Calculated properties

We ran r2SCAN+rVV10//rev-vdW-DF2 on the reaction Al(dmap)(CH3)* → Al(CH3)* + dmap* on Cu(111) (dmap: 1-dimethylamino-2-propoxide) (remark: the same calculation in rev-vdW-DF2 missed its lab check; the saddle has no imaginary mode on a rigid slab; DFT didn't follow the whole path) and found that its E$_{TS}$ − E$_{IS}$, with the adsorbed reactant as initial state is 1.42 eV.